With optB88-vdW, we obtain for Mg2ZnO3 (P-3m1) (+0.5% biaxial strain in the (11-20) plane) a hole effective mass m_h* harmonically averaged over directions of 1.129 m_e, a strain energy per atom of 0.562 meV atom⁻¹ and an average in-plane normal stress (+ tensile, − compressive) of 1.837 GPa. Calculations on PbHgTe2 (P3m1) with vdW-DF-cx yield a hole effective mass m_h* harmonically averaged over directions of 0.435 m_e. Calculations on rock-salt RbBr (Fm-3m) (+2% biaxial strain in the (001) plane, other dimensions held) with PBE+D3(BJ) yield a hole effective mass m_h* harmonically averaged over directions of 1.486 m_e, a strain energy per atom of 3.811 meV atom⁻¹ and an average in-plane normal stress (+ tensile, − compressive) of 0.695 GPa. Calculations on MgCd2Zn3O6 (C222) (+1% biaxial strain in the (010) plane) with PBEsol+D3 yield a hole effective mass m_h* harmonically averaged over directions of 0.372 m_e. Calculations on ordered K0.5Li0.5TaO3 (R3) with GGA-PBE (remark: doubtful) yield a hole effective mass m_h* harmonically averaged over directions of 1.867 m_e. With PBE+D3, we obtain for Al3P2As (P3m1) a hole effective mass m_h* harmonically averaged over directions of 0.313 m_e, a G_VRH of 45.96 GPa, an isotropic Young's modulus in the Voigt–Reuss–Hill (VRH) scheme of 115.5 GPa, an elastic constant C11 of 149.1 GPa and an elastic constant C12 of 48.62 GPa. With GGA-PBEsol, we obtain for Sn2HfS6 (P-3m1) a hole effective mass m_h* harmonically averaged over directions of 0.960 m_e. With GGA-PBEsol, we obtain for LaAlO3 (I4/mcm) a hole effective mass m_h* harmonically averaged over directions of 1.363 m_e. With PBE+D4, we obtain for AgLi2F3 (Immm) (at 4.5 GPa) a hole effective mass m_h* harmonically averaged over directions of 1.356 m_e. Calculations on InAl2P2As (Imm2) with GGA-PBEsol (remark: doubtful) yield a hole effective mass m_h* harmonically averaged over directions of 0.528 m_e. With GGA-PBEsol, we obtain for ScAlO3 (Pm-3m) a hole effective mass m_h* harmonically averaged over directions of 0.631 m_e. With r²SCAN+rVV10, we obtain for ScSr2TaO6 (Pmm2) (remark: doubtful) a hole effective mass m_h* harmonically averaged over directions of 1.463 m_e.